First-principles data

formula & symmetry & system & functional & result \\
\hline
Y$_2$Cu$_4$Ga$_3$Sn & P-4m2, tetragonal & - & r²SCAN & E$_f$ -0.4 eV atom⁻¹ \\
Er$_2$HfS$_5$ & Pnma, orthorhombic & - & r²SCAN & nearest-neighbour Hf–S distance 2.50 Å; nearest-neighbour Er–S distance 2.77 Å \\
Y6N3SeS2 & C2/m & - & r²SCAN & per-atom electron population of the occupied Y(4d) states 1.7; yttrium 4d band centre (filled states only, Fermi level at zero) -3.54 eV; per-atom electron population of the occupied N(2p) states 4.2; nitrogen 2p band centre (filled states only, Fermi level at zero) -3.85 eV; per-atom electron population of the occupied Se(4p) states 4.6; selenium 4p band centre (filled states only, Fermi level at zero) -4.67 eV \\
Na$_2$SrMnI$_6$ & R3, rhombohedral & - & r2SCAN+U+rVV10 & largest local spin moment inside an integration sphere 4.65 μB \\
K$_2$PbO$_2$ & P-1, triclinic & - & r²SCAN & mean atomic volume 22 Å³/atom \\
Ca2LaSi4 & Immm & - & r²SCAN & unscreened free-carrier plasma energy ħω_p 3.45 eV; minimum principal-axis bare plasma energy ħω_p,min 2.71 eV; lowest plasmon frequency 13.61 eV; solar absorptance of an opaque sample 52 %; daylight transmission at 10 nm thickness 44 %; spectral extent of optical hyperbolicity 0.00 eV \\
BaGaGeH & P3m1 & - & r²SCAN & electron density-of-states effective mass 0.073 m_0; conduction-band effective DOS at 300 K 5e+17 per cm³; spacing of the two lowest CBs 1.52 eV; m$_h$* 0.45 m_0; hole DOS mass m$_{dh}$ 0.99 m_0; valence band effective density of states N$_v$ at 300 K 2.5e+19 per cm³ \\
La2Ir3PtGe4 & P-4m2 & 193Ir Mössbauer spectrum & r²SCAN & site-averaged isomer shift δ$_{IS}$ (rel. to Ir metal) 0.21 mm/s \\
NbSe$_2$ICl & P-1, triclinic & - & r2SCAN+rVV10 & electron effective mass at 19° from the b axis 0.60 m_0; m$_e$* (5° from a*) 2.6 m_0; m$_e$* at 4° from c 4.5 m_0 \\
Hf$_5$Mn$_4$Rh & P4/mmm, tetragonal & - & r²SCAN & Bader volume averaged over Hf sites 14.8 Å^3; Bader volume averaged over Mn sites 17.6 Å^3; Bader volume averaged over Rh sites 20.9 Å^3 \\
Ba$_3$Zn$_2$Sn$_3$ & Cmcm, orthorhombic & - & r²SCAN & average Bader charge of Ba 1.18 e; average Bader charge of Zn -0.23 e; average Bader charge of Sn -1.03 e \\
Sr$_7$Au$_5$ & C2/m, monoclinic & - & r²SCAN & compression modulus 30 GPa \\
YRh4ZnGa2 & P4/mmm & - & r²SCAN & wavelength of the reflectance dip 450 nm; reflectance at the local minimum of the reflection spectrum 45 % \\
Ta$_5$Co & Cmmm, orthorhombic & - & r²SCAN & electronic DOS at the Fermi energy 0.91 per eV per atom \\
Ba2InTeS5 & Cmc21 & - & r2SCAN+rVV10 & per-atom electron population of the occupied Ba(5p) states 6.0; barium 5p band centre (filled states only, Fermi level at zero) -13.12 eV; per-atom electron population of the occupied In(5s) states 1.0; indium 5s band centre (filled states only, Fermi level at zero) -7.13 eV; per-atom electron population of the occupied In(5p) states 1.6; per-atom electron population of the occupied Te(5s) states 1.9 \\
Sr$_2$LaMg & P4mm, tetragonal & - & r²SCAN & interband ε$_2$ at 0.5 eV 38; interband ε$_2$ at 0.75 eV 42; interband ε$_2$ at 1 eV 40; interband ε$_2$ at 1.25 eV 23; interband ε$_2$ at 1.5 eV 22; interband ε$_2$ at 2 eV 11 \\
CsIn$_5$S$_8$ & C2/m, monoclinic & - & r²SCAN & E(VB) − E(VB−1) 0.03 eV \\
C6H13N15O5 & P-1 & - & r2SCAN+rVV10 & E(VB) − E(VB−1) 0.02 eV \\
ordered Ba$_{0.5}$Ca$_{0.5}$AuGe & P-3m1, trigonal & - & r²SCAN & per-atom electron population of the occupied Ge(4p) states 3.6; germanium 4p band centre (filled states only, Fermi level at zero) -2.38 eV \\
PbScInCl$_6$ & P312, trigonal & - & r2SCAN+rVV10 & effective mass of electrons in the (001) plane 14 m_0; electron mass parallel to the c-axis 3.0 m_0 \\
Ca$_4$P$_2$Te & Fd-3m, cubic & - & r2SCAN+rVV10 & V$_{zz}$(Te) 0.00 ×10²¹ V/m² \\
Tl2CdUS4 & P2/m & - & r2SCAN+rVV10 shifted to the HSE06 gap & calculated absorption onset relative to the band gap 0.42 eV; photon energy at which the direct absorption coefficient reaches 10 μm⁻¹ 2.84 eV; direct absorption coefficient at 589 nm 0.00 per μm; ideal solar cell efficiency η (thickness L = 0.5 μm, direct absorption) 11.8 % \\
MgWF6 & R-3 & - & r2SCAN+U & total magnetic moment per atom 0.2 μB per atom \\
Cu$_2$DyGaO$_7$Sr$_2$ & Ima2, orthorhombic & - & r²SCAN & nearest-neighbour Ga–O distance 1.83 Å; nearest-neighbour Cu–O distance 1.92 Å; nearest-neighbour Dy–O distance 2.36 Å; nearest-neighbour Sr–O distance 2.45 Å \\
YHf$_2$B$_6$ & P6/mmm, hexagonal & - & r²SCAN & interband ε$_2$ at 0.5 eV 5.2; interband ε$_2$ at 0.75 eV 8.1; interband ε$_2$ at 1 eV 5.5; interband ε$_2$ at 1.25 eV 6.9; interband ε$_2$ at 1.5 eV 9.6; interband ε$_2$ at 2 eV 13 \\
C$_5$H$_6$AgClN$_2$O$_4$ & P-1, triclinic & - & r2SCAN+rVV10 & Pugh's ratio B/G 3.01; longitudinal speed of sound 3.40 km s⁻¹; speed of sound (transverse waves) 1.63 km s⁻¹; average speed of sound 1.83 km s⁻¹; θ$_{Debye}$ 248 K; amorphous limit of the lattice thermal conductivity 0.76 W/mK \\
C$_{20}$H$_{26}$N$_4$ & P-1, triclinic & - & HSE & calculated smallest valence-to-conduction band separation at the same k-point 5.03 eV; calculated band gap with SOC 4.91 eV \\
Mg$_2$Pd$_5$Te & Pbam, orthorhombic & - & r²SCAN & calculated bandgap energy 0.0 eV \\
RuZnSn & I4/mmm, tetragonal & - & r²SCAN & magnitude of the Ru spin magnetic moment with spin-orbit coupling 0.32 μB \\
AcInF$_6$ & Fm-3m, cubic & - & r²SCAN & r2SCAN band gap before spin-orbit correction 6.54 eV \\
Tl2PaPu2S6 & C2/m & - & r2SCAN+rVV10 & total magnetic moment per atom 0.0 μB per atom \\
perovskite GdInO$_3$ & - & - & r²SCAN & Pugh's ratio B/G 2.59; longitudinal speed of sound 5.57 km s⁻¹; speed of sound (transverse waves) 2.82 km s⁻¹; average speed of sound 3.16 km s⁻¹; θ$_{Debye}$ 398 K; amorphous limit of the lattice thermal conductivity 1.1 W/mK \\